When V<sub>2</sub>Al<sub>3</sub> [C2/m] is calculated with r2SCAN meta-GGA, the length of lattice vector a is 9.136 Å, the b lattice parameter is 3.384 Å, the unit-cell edge length c is 6.411 Å, the theoretical density is 4.239 g cm⁻³, the average nearest-neighbor distance is 2.602 Å and the average distance from Al to its 12 nearest neighbors is 2.756 Å.